DFT results

crystal	symmetry	case	functional	remark	result	lab value
MgAl₂O₄ spinel	Fd3̄m	temperature: 300	Boltzmann equation in PBEsol	-	isotropic average of κ_ph at room temperature from the Peierls-Boltzmann equation at the PBEsol level 33.19 W/mK; lattice thermal conductivity along the least conductive direction at room temperature (BTE, PBEsol) 33.19 W/mK; PBEsol-BTE phonon thermal conductivity anisotropy factor (maximum/minimum) at room temperature 1.00; mean relative phonon linewidth at room temperature (BTE, PBEsol) 0.80 %; ratio of off-diagonal to total phonon thermal conductivity at room temperature in a PBEsol BTE calculation 3.55 %	thermal conductivity = 15 W/(m K) (ceramic)
monoclinic Ag₂ZnSiO₄	Pc	-	ensemble Monte Carlo (on r²SCAN's valleys corrected by HSE06)	-	electron v_d,max 2.21 10⁷ cm/s; electron ⟨E⟩ at 100 kV/cm 0.055 eV; mean electron velocity over the first 50 nm of travel (E = 100 kV/cm) 0.82 10⁷ cm/s; electron drift velocity at 100 kV/cm 0.86 10⁷ cm/s	-
GeS	Cmc21	-	r²SCAN+rVV10	-	shear modulus 16 GPa; elastic modulus 40 GPa	-
rhombohedral In₃GaO₆	R3̄	-	r2SCAN	without LO-TO splitting	highest optical phonon frequency at Γ 671 cm-1	-
tetragonal Nd₃Te₄	I4/mmm	-	r²SCAN, quasi-harmonic to first order	-	average linear CTE at room temperature (r2SCAN) 10.5 ppm/°C; r²SCAN mean coefficient of linear thermal expansion (CLTE) between 300 and 1000 K 10.8 ppm/°C; average Grüneisen parameter at room temperature (r2SCAN) 1.318; thermal pressure coefficient αK_T at room temperature calculated with r²SCAN 1.49 MPa/K	-
CdCo2O4	Fd-3m	-	r2SCAN	-	calculated VBM–CBM gap 1.53 eV	-
Cu2SnO3	Cmc21	-	r2SCAN	-	formation enthalpy -0.87 eV per atom	-
Ti2V4O9	P-3c1	gap: own, wavelength: 1200, thickness: 50	r²SCAN+U	-	calculated offset of the absorption edge above E_g 0.00 eV; calculated E_P at the smallest direct gap 0.37 eV; refractive index at 1200 nm 4.09; Δn(1200 nm) 2.375	-
tetragonal MgZn₃Te₄	I4̄2m	-	an optimally tuned hybrid (PBE-based, with a spin-orbit correction)	-	calculated direct–fundamental bandgap difference (optimally tuned hybrid functional) 0.00 eV	-
orthorhombic HoPdAl	-	-	r2SCAN	-	Fermi velocity 4.93 10⁵ m/s	-
Ba3Ag8	C2/m	-	r2SCAN	-	magnetization M 0.00 μB/atom	-
monoclinic K₄IrO₄	C2/m	-	Boltzmann equation in r²SCAN	-	coherence fraction κ_C/(κ_P + κ_C) at room temperature from r2SCAN BTE calculations 14.85 %; mean phonon Γ/ω (r2SCAN, 300 K) 5.2 %	-